Crystal, Symmetry, System, Theory, Remark, Electron effective mass m* [m_e]
tetragonal TlHF2, I4/mcm, -, DFT-LDA, doubtful, 0.38
monoclinic SbSe2, C2/m, "2D sheet, number of layers: 1", HSE06+D3, -, 0.38
monoclinic Ca2Hf3O8, C2/m, -, N12, -, 1.03
monoclinic Al6AsSb5, C2, -, GGA-PBEsol, doubtful, 0.20
CeTi2O6, P-31m, -, LDA+U, -, 3.62
monoclinic Li2Ba2ZrS5, C2/m, -, rVV10, -, 0.53
monoclinic Ca2La2AlGaS8, Pm, -, GGA-PBEsol, -, 0.52
monoclinic Cs2PbBr4, C2/m, -, r²SCAN, doubtful, 0.69
trigonal BaSbAsO6, P312, -, r2SCAN+rVV10, -, 0.44
monoclinic In2HfSe3, P2_1/m, "2D sheet, layer count 2", N12, -, 0.48
tetragonal Cs2CaCl2I2, I4/mmm, -, HSE03, -, 0.34
monoclinic Hg3Zn2Te5, C2, -, r2SCAN+D3(BJ), -, 0.03
tetragonal InAl4Sb5, I-4, -, r²SCAN, doubtful, 0.29
trigonal TiP2O6F2, P-3m1, "2D sheet, number of layers: 1", r2SCAN+D3(BJ), -, 1.04
Na2MoCl2F4, C2/m, -, GGA-PBEsol, doubtful, 8.34
monoclinic USeO5, P2_1/m, "2D sheet, number of layers: 1", HISS, -, 4.35
triclinic NbSe2Cl2, P-1, "2D sheet, number of layers: 1", HSE06+D3, -, 1.32
Ba3SrSeTe3, Amm2, -, HSEsol, doubtful, 0.37
cubic HfCrFeAl, F-43m, -, r²SCAN, -, 1.48
monoclinic CdAtCl, C2, -, optPBE-vdW, -, 0.29
cubic GaB3N4, P-43m, -, PBEsol+D3, -, 0.53
trigonal BaVRuO6, P312, -, r²SCAN, not the ground state; doubtful, 1.43
rhombohedral InTe, R-3m, "2D sheet, number of layers: 1", r2SCAN+D4+SOC, doubtful, 0.15
Zn3SiGe2C3S3, P31m, -, r²SCAN, -, 0.34